Computed values

reaction of TaBr₅ with PH₃ to form Ta(PH₂)Br₄ and HBr in the gas phase by ωB97X-D3(BJ) => distance between the newly bonded Ta and P atoms in the first product 2.46 angstrom, MBO(Ta–P) for the new bond in the first product 1.21, Hirshfeld atomic charge of tantalum in product 1 0.43 e, newly formed H–Br bond distance in product 2 1.42 angstrom, MBO of the newly formed H–Br bond in product 2 0.99